DFT results

Crystal; Space group; System; Theory; Remark; Result
amorphous indium-gallium oxide (2:1 In:Ga); -; "In atom (with a share of the trapped electrons; neighbours O at 2.13, 2.19 and 2.40 Å; nearest metal In at 3.12 Å; 4.07 Å from the defect) at an O vacancy holding one H (charge -1; as H on metal; the missing O was bonded to 4 In; nearest metals In at 2.0 Å, In at 2.2 Å, In at 2.4 Å, In at 2.6 Å and Ga at 3.4 Å)"; LAK ΔSCF on r2SCAN geometries; "not checked against measurements; a learned potential made the glass; it may ionize in a larger cell; metals trap two of the electrons, and in HSE06 such forms are almost never as stable as charge +1; includes a lasting rearrangement of the glass; without the cell's charged background, about 0.2 eV higher per unit of positive charge"; core-level In 3d binding-energy shift (relative to its element's mean in the defect-free film) -0.65 eV
HfO2; Pca21; La on Hf's site next to La on Hf's site, charge -1, spin 1/2, about C1 symmetry, nucleus: La with 8 O at 2.21 to 3.02 Å, part of the defect, 4.72 Å from the atom with the most spin; PBEsol on HSE06 geometries; "this charge is never the stable one; the defect's images may have set the spin's place; the electron may be partly the host's own; the isotropic part lacks core polarization"; "isotropic ¹³⁹La hyperfine coupling a 20.9 MHz; axial ¹³⁹La hyperfine coupling b (A∥ = a + 2b) 19.8 MHz"
α-cristobalite SiO2(101) slab bearing 4.9 single silanols (≡Si-OH) per square nanometer of surface; -; "band of the skeletal bend at N bonded to two C and Si (mixed with the rock of CH3 bonded to C; one mode per cell) at the reacting site after the step O-SiMe3* + SiH2(NEt2)2 → O-SiH2(NEt2)* + SiMe3(NEt2) (earlier: SiMe3(NMe2) binds at O-H and loses NMe2 as HNMe2), in-plane cell area of 1.6 nm²"; r2SCAN+rVV10; "not checked against measurements; the product may have lower forms; less sure, as it couples to atoms that were held"; infrared intensity (per cell, field normal to the surface) 14 km/mol
wurtzite GaN; P6_3mc; lithium–oxygen defect pair (Li_Ga–O_N), total magnetic moment 1 μB for q = 0 and 0 μB for q = -1; r²SCAN; such energies were too low in their lab check; "vertical emission energy if radiative (electron capture at charge 0) 1.57 eV; vertical photoionization energy (hole release from charge 0) 0.79 eV"
polar orthorhombic (Pca21) ZrO2 with Y on 3.12% of the cation sites and V on 3.12% of the cation sites; -; stress-free, one quasi-random Zr30YVO64 cell, uniform polarization reversal through the tetragonal structure; LDA; not checked against measurements; "energy of the reversed state relative to the start, with the dopants left in place -4.0 meV per formula unit; spontaneous polarization (half the charge switched along c) 52.2 μC/cm²"
clean (110) surface of InAs; -; reaction H2S → SH* + H* (dissociative adsorption), A = 1.57 nm² per surface cell; HSE06-D3(BJ)//r2SCAN+rVV10; not checked against measurements; "adsorption energy before reaction (negative if bound) -0.88 eV; reaction energy (from the separated reactants to the product) 0.10 eV; reaction energy (from the separated reactants to the product, at the best site found) -0.92 eV"
acid hydrolysis of the Ge-Ge bond of Ge(GeH3)3-GeH3 with H3O⁺ in aqueous solution (germanium cluster model); -; reactants plus 3 explicit H2O, etchant conc. 1 M, direct non-adduct route; r2SCAN-D4/SMD//B3LYP-D4; "this method missed its lab check; ωB97M-V's barriers for Ge and SiGe are far above those from measured etch rates"; "Gibbs energy barrier at 25 °C (largest rise from the reactants or any minimum reached first) 183.9 kJ/mol; log10 of the Eyring rate per bond in s⁻¹ (25 °C, 1 mol/L of etchant) -19.4"
C; Fd-3m; nitrogen–vacancy centre (N_C–V_C), total magnetic moment 0 μB for q = +1 and 1 μB for q = 0; HISS; "may be a broken-symmetry spin state; such values missed their lab check"; "emission width at 0 K (electron capture at charge +1) 0.28 eV; emission width at 0 K (hole capture at charge 0) 0.25 eV"